{"formula": "wurtzite AlN", "sg": "P63mc", "case": "Sr on Al's site", "xc": "HSE", "minimum Sr–N interatomic distance in charge state -1 [angstrom]": 2.28, "displacement of Sr from the lattice site in charge state -1 [angstrom]": 0.01}
{"formula": "alpha-Si3N4", "case": "Sr(Si) center, on the 6c site with 4 N neighbours at a mean 1.74 Å", "xc": "DD-RSH-CAM", "remark": "this charge state isn't settled", "minimum Sr–N interatomic distance in charge state +4 [angstrom]": 2.44, "displacement of Sr from the lattice site in charge state +4 [angstrom]": 2.03, "minimum Sr–N interatomic distance in charge state +3 [angstrom]": 2.46, "displacement of Sr from the lattice site in charge state +3 [angstrom]": 2.07, "minimum Sr–N interatomic distance in charge state +1 [angstrom]": 2.44, "displacement of Sr from the lattice site in charge state +1 [angstrom]": 2.27}